DFT results

HSE06 gives a neutral Al-on-Sb antisite in AlSb [F-43m] (32-atom cell) a cell spin magnetic moment of 2 μB and a maximum atom-resolved spin moment of 0.121 μB.
PBEsol predicts that MgCd₅O₆ [P31m, #157] has a formation enthalpy of -1.30 eV per atom.
r2SCAN predicts that the neutral point defect Bᵢ in post-perovskite CaIrO₃ (supercell size: 30 atoms) has a density of electronic states g(E) within roughly 0.4 eV on either side of the Fermi level of 0.302 states/eV per atom, a spin polarization around the Fermi energy of -19.53 % and a maximum atom-resolved spin moment of 0.168 μB.
PBEsol predicts that KNa3In4Te8 [P422] has a volume of 30.9 Å^3/atom.
PBEsol gives the (100) surface of ThPd₂Si₂ [I4/mmm, #139] (film 8.4 angstroms in thickness) a density of electronic states g(E) within roughly 0.2 eV on either side of the Fermi level of 0.705 states/eV per atom.
LDA (VWN) predicts that CdI2-type MgI₂ [P-3m1, #164] has a me* of 0.47 m0.
PBEsol gives PtCuAl₄ [P4/mmm, #123] a cell length a of 4.114 Å, a c-axis length of 5.825 Å, a density of 6.172 g/cm^3, an average nearest-neighbor distance of 2.508 Å and a smallest interatomic separation of 2.501 Å.
r2SCAN gives Ti₂PtPdSi₂ [Pmn2₁, #31] a computed bandgap energy of 0.00 eV.
HSE03 gives a neutral Cl vacancy (6-fold site) in Suzuki-type Li6MgCl8 [Fm-3m] (30-atom cell) a computed largest eigenvalue gap in the neighborhood of the Fermi level of 4.365 eV, a computed energy of the lowest unoccupied state relative to the highest occupied state of 0.780 eV, a cell spin magnetic moment of 0.987 μB and a maximum atom-resolved spin moment of 0.018 μB.
PBE gives Zr₂GeSiO₈ [I-4, #82] a volume of 10.4 Å^3/atom.
PBE+D3(BJ) gives In₄Si₃GeO₁₄ [R-3m, #166] (remark: doubtful: it includes the strain energy of another functional's geometry) an In₂Ge₂O₇–In₂Si₂O₇ mixing energy (Fd-3m endmembers as reference) of -2.805 meV per atom.
PBE gives Cd8SSe4Te3 [P3m1] a computed energy of the lowest unoccupied state relative to the highest occupied state of 0.030 eV.